Boltzmann equation in PET-MAD, on a structure that the potential relaxed and DFT didn't predicts that Sn<sub>4</sub>CuPtIr<sub>2</sub>Ta<sub>3</sub>Ca (No. 160) (temperature: 300) has a mean lattice thermal conductivity at 300 K by the Boltzmann equation in a learned potential of 5.04 W/(m K), a lattice thermal conductivity in its best direction at 300 K by the Boltzmann equation in a learned potential of 6.34 W/(m K), a lattice thermal conductivity in its worst direction at 300 K by the Boltzmann equation in a learned potential of 2.44 W/(m K), a ratio of the best direction's lattice thermal conductivity to the worst's at 300 K by the Boltzmann equation in a learned potential of 2.59, a mean lattice thermal conductivity with one isotope of each element at 300 K by the Boltzmann equation in a learned potential of 5.09 W/(m K) and a mean width of the phonons, as a share of their frequency, at 300 K by the Boltzmann equation in a learned potential of 0.75 %.
Boltzmann equation in PET-MAD, on a structure that the potential relaxed and DFT didn't gives BiLaO<sub>3</sub> (No. 161) (temperature: 300) a mean lattice thermal conductivity at 300 K by the Boltzmann equation in a learned potential of 1.81 W/(m K), a lattice thermal conductivity in its best direction at 300 K by the Boltzmann equation in a learned potential of 1.94 W/(m K), a lattice thermal conductivity in its worst direction at 300 K by the Boltzmann equation in a learned potential of 1.54 W/(m K), a ratio of the best direction's lattice thermal conductivity to the worst's at 300 K by the Boltzmann equation in a learned potential of 1.26, a mean lattice thermal conductivity with one isotope of each element at 300 K by the Boltzmann equation in a learned potential of 1.81 W/(m K) and a mean width of the phonons, as a share of their frequency, at 300 K by the Boltzmann equation in a learned potential of 7.65 %.
Boltzmann equation in PET-MAD, on a structure that the potential relaxed and DFT didn't predicts that Th<sub>2</sub>BiLa<sub>2</sub>O<sub>3</sub>NTe (No. 17) (temperature: 300) has a mean lattice thermal conductivity at 300 K by the Boltzmann equation in a learned potential of 6.50 W/(m K), a lattice thermal conductivity in its best direction at 300 K by the Boltzmann equation in a learned potential of 8.53 W/(m K), a lattice thermal conductivity in its worst direction at 300 K by the Boltzmann equation in a learned potential of 2.59 W/(m K), a ratio of the best direction's lattice thermal conductivity to the worst's at 300 K by the Boltzmann equation in a learned potential of 3.29, a mean lattice thermal conductivity with one isotope of each element at 300 K by the Boltzmann equation in a learned potential of 6.54 W/(m K) and a mean width of the phonons, as a share of their frequency, at 300 K by the Boltzmann equation in a learned potential of 1.20 %.
Measurements on CaSnO3 (Pnma) find a thermal conductivity of 0.0327 W/(cm K) (ceramic, 318.7 K, sample density 5.08 g/cm3, water absorption 0.57%, longitudinal heat flow). Boltzmann equation in PET-MAD, on a structure that the potential relaxed and DFT didn't predicts that CaSnO3 (Cmcm) (temperature: 300) has a mean lattice thermal conductivity at 300 K by the Boltzmann equation in a learned potential of 13.63 W/(m K), a lattice thermal conductivity in its best direction at 300 K by the Boltzmann equation in a learned potential of 19.01 W/(m K), a lattice thermal conductivity in its worst direction at 300 K by the Boltzmann equation in a learned potential of 8.77 W/(m K), a ratio of the best direction's lattice thermal conductivity to the worst's at 300 K by the Boltzmann equation in a learned potential of 2.17, a mean lattice thermal conductivity with one isotope of each element at 300 K by the Boltzmann equation in a learned potential of 13.89 W/(m K) and a mean width of the phonons, as a share of their frequency, at 300 K by the Boltzmann equation in a learned potential of 1.44 %.
Boltzmann equation in PET-MAD, on a structure that the potential relaxed and DFT didn't predicts that GaGe<sub>2</sub>Si<sub>4</sub>As (No. 160) (temperature: 300) has a mean lattice thermal conductivity at 300 K by the Boltzmann equation in a learned potential of 50.62 W/(m K), a lattice thermal conductivity in its best direction at 300 K by the Boltzmann equation in a learned potential of 59.90 W/(m K), a lattice thermal conductivity in its worst direction at 300 K by the Boltzmann equation in a learned potential of 32.05 W/(m K), a ratio of the best direction's lattice thermal conductivity to the worst's at 300 K by the Boltzmann equation in a learned potential of 1.87, a mean lattice thermal conductivity with one isotope of each element at 300 K by the Boltzmann equation in a learned potential of 57.39 W/(m K) and a mean width of the phonons, as a share of their frequency, at 300 K by the Boltzmann equation in a learned potential of 0.31 %.
Boltzmann equation in PET-MAD, on a structure that the potential relaxed and DFT didn't predicts that HfW2N4 (Pbcn) (temperature: 300) has a mean lattice thermal conductivity at 300 K by the Boltzmann equation in a learned potential of 17.41 W/(m K), a lattice thermal conductivity in its best direction at 300 K by the Boltzmann equation in a learned potential of 25.57 W/(m K), a lattice thermal conductivity in its worst direction at 300 K by the Boltzmann equation in a learned potential of 6.92 W/(m K), a ratio of the best direction's lattice thermal conductivity to the worst's at 300 K by the Boltzmann equation in a learned potential of 3.69, a mean lattice thermal conductivity with one isotope of each element at 300 K by the Boltzmann equation in a learned potential of 18.64 W/(m K) and a mean width of the phonons, as a share of their frequency, at 300 K by the Boltzmann equation in a learned potential of 0.45 %.
Boltzmann equation in PET-MAD, on a structure that the potential relaxed and DFT didn't gives Be<sub>7</sub>SiN<sub>6</sub> (No. 25) (temperature: 300) a mean lattice thermal conductivity at 300 K by the Boltzmann equation in a learned potential of 41.40 W/(m K), a lattice thermal conductivity in its best direction at 300 K by the Boltzmann equation in a learned potential of 61.76 W/(m K), a lattice thermal conductivity in its worst direction at 300 K by the Boltzmann equation in a learned potential of 28.57 W/(m K), a ratio of the best direction's lattice thermal conductivity to the worst's at 300 K by the Boltzmann equation in a learned potential of 2.16, a mean lattice thermal conductivity with one isotope of each element at 300 K by the Boltzmann equation in a learned potential of 41.61 W/(m K) and a mean width of the phonons, as a share of their frequency, at 300 K by the Boltzmann equation in a learned potential of 0.75 %.
Boltzmann equation in PET-OMat, on a structure that the potential relaxed and DFT didn't gives V<sub>15</sub>F<sub>32</sub> (No. 2) (temperature: 300) (remark: without scattering by electrons or spins) a mean lattice thermal conductivity at 300 K by the Boltzmann equation in a learned potential of 5.52 W/(m K), a lattice thermal conductivity in its best direction at 300 K by the Boltzmann equation in a learned potential of 5.83 W/(m K), a lattice thermal conductivity in its worst direction at 300 K by the Boltzmann equation in a learned potential of 5.19 W/(m K), a ratio of the best direction's lattice thermal conductivity to the worst's at 300 K by the Boltzmann equation in a learned potential of 1.12, a mean lattice thermal conductivity with one isotope of each element at 300 K by the Boltzmann equation in a learned potential of 5.52 W/(m K) and a lattice thermal conductivity along a at 300 K by the Boltzmann equation in a learned potential of 5.78 W/(m K).
Boltzmann equation in PET-OMat, on a structure that the potential relaxed and DFT didn't predicts that NaFe2AuO4 (P-3m1) (temperature: 300, grain: 50) has a mean lattice thermal conductivity at 300 K by the Boltzmann equation in a learned potential of 9.57 W/(m K), a lattice thermal conductivity in its best direction at 300 K by the Boltzmann equation in a learned potential of 12.23 W/(m K), a lattice thermal conductivity in its worst direction at 300 K by the Boltzmann equation in a learned potential of 4.26 W/(m K), a ratio of the best direction's lattice thermal conductivity to the worst's at 300 K by the Boltzmann equation in a learned potential of 2.87, a mean lattice thermal conductivity with one isotope of each element at 300 K by the Boltzmann equation in a learned potential of 9.59 W/(m K) and a mean width of the phonons, as a share of their frequency, at 300 K by the Boltzmann equation in a learned potential of 1.96 %.
Boltzmann equation in PET-MAD, on a structure that the potential relaxed and DFT didn't gives Ge<sub>13</sub>O (No. 51) (temperature: 300) a mean lattice thermal conductivity at 300 K by the Boltzmann equation in a learned potential of 21.54 W/(m K), a lattice thermal conductivity in its best direction at 300 K by the Boltzmann equation in a learned potential of 28.46 W/(m K), a lattice thermal conductivity in its worst direction at 300 K by the Boltzmann equation in a learned potential of 16.54 W/(m K), a ratio of the best direction's lattice thermal conductivity to the worst's at 300 K by the Boltzmann equation in a learned potential of 1.72, a mean lattice thermal conductivity with one isotope of each element at 300 K by the Boltzmann equation in a learned potential of 23.53 W/(m K) and a mean width of the phonons, as a share of their frequency, at 300 K by the Boltzmann equation in a learned potential of 0.60 %.
Boltzmann equation in PET-MAD, on a structure that the potential relaxed and DFT didn't predicts that GaCd<sub>2</sub>CuS<sub>4</sub> (No. 121) (temperature: 300) has a mean lattice thermal conductivity at 300 K by the Boltzmann equation in a learned potential of 4.81 W/(m K), a lattice thermal conductivity in its best direction at 300 K by the Boltzmann equation in a learned potential of 4.85 W/(m K), a lattice thermal conductivity in its worst direction at 300 K by the Boltzmann equation in a learned potential of 4.79 W/(m K), a ratio of the best direction's lattice thermal conductivity to the worst's at 300 K by the Boltzmann equation in a learned potential of 1.01, a mean lattice thermal conductivity with one isotope of each element at 300 K by the Boltzmann equation in a learned potential of 4.89 W/(m K) and a mean width of the phonons, as a share of their frequency, at 300 K by the Boltzmann equation in a learned potential of 2.90 %.
Boltzmann equation in PET-MAD, on a structure that the potential relaxed and DFT didn't gives Y4Al2O9 (P21/c) (temperature: 300) a mean lattice thermal conductivity at 300 K by the Boltzmann equation in a learned potential of 3.11 W/(m K), a lattice thermal conductivity in its best direction at 300 K by the Boltzmann equation in a learned potential of 3.80 W/(m K), a lattice thermal conductivity in its worst direction at 300 K by the Boltzmann equation in a learned potential of 2.55 W/(m K), a ratio of the best direction's lattice thermal conductivity to the worst's at 300 K by the Boltzmann equation in a learned potential of 1.49, a mean lattice thermal conductivity with one isotope of each element at 300 K by the Boltzmann equation in a learned potential of 3.11 W/(m K) and a mean width of the phonons, as a share of their frequency, at 300 K by the Boltzmann equation in a learned potential of 2.59 %.
Boltzmann equation in PET-MAD, on a structure that the potential relaxed and DFT didn't gives MgB<sub>2</sub>C<sub>2</sub> (No. 60) (temperature: 300) a mean lattice thermal conductivity at 300 K by the Boltzmann equation in a learned potential of 30.97 W/(m K), a lattice thermal conductivity in its best direction at 300 K by the Boltzmann equation in a learned potential of 41.77 W/(m K), a lattice thermal conductivity in its worst direction at 300 K by the Boltzmann equation in a learned potential of 10.86 W/(m K), a ratio of the best direction's lattice thermal conductivity to the worst's at 300 K by the Boltzmann equation in a learned potential of 3.85, a mean lattice thermal conductivity with one isotope of each element at 300 K by the Boltzmann equation in a learned potential of 35.18 W/(m K) and a mean width of the phonons, as a share of their frequency, at 300 K by the Boltzmann equation in a learned potential of 0.83 %.
Boltzmann equation in PET-MAD, on a structure that the potential relaxed and DFT didn't gives W<sub>3</sub>Zn<sub>2</sub>O<sub>8</sub> (No. 186) (temperature: 300) a mean lattice thermal conductivity at 300 K by the Boltzmann equation in a learned potential of 12.39 W/(m K), a lattice thermal conductivity in its best direction at 300 K by the Boltzmann equation in a learned potential of 14.82 W/(m K), a lattice thermal conductivity in its worst direction at 300 K by the Boltzmann equation in a learned potential of 7.52 W/(m K), a ratio of the best direction's lattice thermal conductivity to the worst's at 300 K by the Boltzmann equation in a learned potential of 1.97, a mean lattice thermal conductivity with one isotope of each element at 300 K by the Boltzmann equation in a learned potential of 12.66 W/(m K) and a mean width of the phonons, as a share of their frequency, at 300 K by the Boltzmann equation in a learned potential of 1.00 %.
Boltzmann equation in PET-MAD, on a structure that the potential relaxed and DFT didn't predicts that BeF<sub>2</sub> (beryllium fluoride) (No. 62) (temperature: 300) has a mean lattice thermal conductivity at 300 K by the Boltzmann equation in a learned potential of 11.72 W/(m K), a lattice thermal conductivity in its best direction at 300 K by the Boltzmann equation in a learned potential of 23.86 W/(m K), a lattice thermal conductivity in its worst direction at 300 K by the Boltzmann equation in a learned potential of 0.71 W/(m K), a ratio of the best direction's lattice thermal conductivity to the worst's at 300 K by the Boltzmann equation in a learned potential of 33.49, a mean lattice thermal conductivity with one isotope of each element at 300 K by the Boltzmann equation in a learned potential of 11.72 W/(m K) and a mean width of the phonons, as a share of their frequency, at 300 K by the Boltzmann equation in a learned potential of 2.40 %.
Boltzmann equation in PET-MAD, on a structure that the potential relaxed and DFT didn't predicts that CuTlO (No. 88) (temperature: 300) has a mean lattice thermal conductivity at 300 K by the Boltzmann equation in a learned potential of 0.47 W/(m K), a mean lattice thermal conductivity with one isotope of each element at 300 K by the Boltzmann equation in a learned potential of 0.47 W/(m K), a mean width of the phonons, as a share of their frequency, at 300 K by the Boltzmann equation in a learned potential of 6.46 %, a share of the lattice thermal conductivity that is tunnelling between modes at 300 K by the Boltzmann equation in a learned potential of 37.87 %, a share of the heat-carrying phonons' scattering that is by four-phonon collisions at 300 K by the Boltzmann equation in a learned potential of 24.4 % and a free path beyond which half of the heat is carried at 300 K by the Boltzmann equation in a learned potential of 4.9 nm.
Boltzmann equation in PET-MAD, on a structure that the potential relaxed and DFT didn't gives ZnCo2O4 (Fd-3m) (temperature: 300) a mean lattice thermal conductivity at 300 K by the Boltzmann equation in a learned potential of 51.90 W/(m K), a lattice thermal conductivity in its best direction at 300 K by the Boltzmann equation in a learned potential of 51.90 W/(m K), a lattice thermal conductivity in its worst direction at 300 K by the Boltzmann equation in a learned potential of 51.90 W/(m K), a ratio of the best direction's lattice thermal conductivity to the worst's at 300 K by the Boltzmann equation in a learned potential of 1.00, a mean lattice thermal conductivity with one isotope of each element at 300 K by the Boltzmann equation in a learned potential of 53.91 W/(m K) and a mean width of the phonons, as a share of their frequency, at 300 K by the Boltzmann equation in a learned potential of 0.35 %.
Boltzmann equation in PET-MAD, on a structure that the potential relaxed and DFT didn't predicts that AlZnLiF<sub>6</sub> (No. 149) (temperature: 300) has a mean lattice thermal conductivity at 300 K by the Boltzmann equation in a learned potential of 5.66 W/(m K), a lattice thermal conductivity in its best direction at 300 K by the Boltzmann equation in a learned potential of 6.07 W/(m K), a lattice thermal conductivity in its worst direction at 300 K by the Boltzmann equation in a learned potential of 5.45 W/(m K), a ratio of the best direction's lattice thermal conductivity to the worst's at 300 K by the Boltzmann equation in a learned potential of 1.11, a mean lattice thermal conductivity with one isotope of each element at 300 K by the Boltzmann equation in a learned potential of 5.70 W/(m K) and a mean width of the phonons, as a share of their frequency, at 300 K by the Boltzmann equation in a learned potential of 2.60 %.
Boltzmann equation in PET-MAD, on a structure that the potential relaxed and DFT didn't predicts that ZnLaAsO (No. 129) (temperature: 300) has a mean lattice thermal conductivity at 300 K by the Boltzmann equation in a learned potential of 5.85 W/(m K), a lattice thermal conductivity in its best direction at 300 K by the Boltzmann equation in a learned potential of 7.55 W/(m K), a lattice thermal conductivity in its worst direction at 300 K by the Boltzmann equation in a learned potential of 2.46 W/(m K), a ratio of the best direction's lattice thermal conductivity to the worst's at 300 K by the Boltzmann equation in a learned potential of 3.06, a mean lattice thermal conductivity with one isotope of each element at 300 K by the Boltzmann equation in a learned potential of 5.89 W/(m K) and a mean width of the phonons, as a share of their frequency, at 300 K by the Boltzmann equation in a learned potential of 2.15 %.
Boltzmann equation in PET-MAD, on a structure that the potential relaxed and DFT didn't predicts that PaLaO<sub>4</sub> (No. 166) (temperature: 300) has a mean lattice thermal conductivity at 300 K by the Boltzmann equation in a learned potential of 5.08 W/(m K), a lattice thermal conductivity in its best direction at 300 K by the Boltzmann equation in a learned potential of 6.41 W/(m K), a lattice thermal conductivity in its worst direction at 300 K by the Boltzmann equation in a learned potential of 4.41 W/(m K), a ratio of the best direction's lattice thermal conductivity to the worst's at 300 K by the Boltzmann equation in a learned potential of 1.45, a mean lattice thermal conductivity with one isotope of each element at 300 K by the Boltzmann equation in a learned potential of 5.08 W/(m K) and a mean width of the phonons, as a share of their frequency, at 300 K by the Boltzmann equation in a learned potential of 3.73 %.
Boltzmann equation in PET-MAD, on a structure that the potential relaxed and DFT didn't predicts that ScSbO<sub>4</sub> (No. 14) (temperature: 300) has a mean lattice thermal conductivity at 300 K by the Boltzmann equation in a learned potential of 21.09 W/(m K), a lattice thermal conductivity in its best direction at 300 K by the Boltzmann equation in a learned potential of 23.55 W/(m K), a lattice thermal conductivity in its worst direction at 300 K by the Boltzmann equation in a learned potential of 19.83 W/(m K), a ratio of the best direction's lattice thermal conductivity to the worst's at 300 K by the Boltzmann equation in a learned potential of 1.19, a mean lattice thermal conductivity with one isotope of each element at 300 K by the Boltzmann equation in a learned potential of 21.18 W/(m K) and a mean width of the phonons, as a share of their frequency, at 300 K by the Boltzmann equation in a learned potential of 1.05 %.
Boltzmann equation in PET-OMat, on a structure that the potential relaxed and DFT didn't gives CeThPO2 (P3m1) (temperature: 300) a mean lattice thermal conductivity at 300 K by the Boltzmann equation in a learned potential of 6.48 W/(m K), a lattice thermal conductivity in its best direction at 300 K by the Boltzmann equation in a learned potential of 6.75 W/(m K), a lattice thermal conductivity in its worst direction at 300 K by the Boltzmann equation in a learned potential of 5.95 W/(m K), a ratio of the best direction's lattice thermal conductivity to the worst's at 300 K by the Boltzmann equation in a learned potential of 1.13, a mean lattice thermal conductivity with one isotope of each element at 300 K by the Boltzmann equation in a learned potential of 6.49 W/(m K) and a mean width of the phonons, as a share of their frequency, at 300 K by the Boltzmann equation in a learned potential of 2.00 %.
Boltzmann equation in PET-MAD, on a structure that the potential relaxed and DFT didn't predicts that MoC (molybdenum monocarbide) (No. 109) (temperature: 300) (remark: without scattering by electrons; metallic, and in good metals electrons carry most of the heat; the lattice part leaves out scattering by electrons, so may be too high) has a mean lattice thermal conductivity at 300 K by the Boltzmann equation in a learned potential of 69.08 W/(m K), a lattice thermal conductivity in its best direction at 300 K by the Boltzmann equation in a learned potential of 76.81 W/(m K), a lattice thermal conductivity in its worst direction at 300 K by the Boltzmann equation in a learned potential of 53.61 W/(m K), a ratio of the best direction's lattice thermal conductivity to the worst's at 300 K by the Boltzmann equation in a learned potential of 1.43, a mean lattice thermal conductivity with one isotope of each element at 300 K by the Boltzmann equation in a learned potential of 98.67 W/(m K) and a lattice thermal conductivity along a at 300 K by the Boltzmann equation in a learned potential of 76.81 W/(m K).
Boltzmann equation in PET-MAD, on a structure that the potential relaxed and DFT didn't gives ordered Ga<sub>1.25</sub>Al<sub>1.75</sub>O<sub>4</sub> (No. 160) (temperature: 300) a mean lattice thermal conductivity at 300 K by the Boltzmann equation in a learned potential of 3.23 W/(m K), a lattice thermal conductivity in its best direction at 300 K by the Boltzmann equation in a learned potential of 3.86 W/(m K), a lattice thermal conductivity in its worst direction at 300 K by the Boltzmann equation in a learned potential of 1.97 W/(m K), a ratio of the best direction's lattice thermal conductivity to the worst's at 300 K by the Boltzmann equation in a learned potential of 1.95, a mean lattice thermal conductivity with one isotope of each element at 300 K by the Boltzmann equation in a learned potential of 3.36 W/(m K) and a mean width of the phonons, as a share of their frequency, at 300 K by the Boltzmann equation in a learned potential of 1.92 %.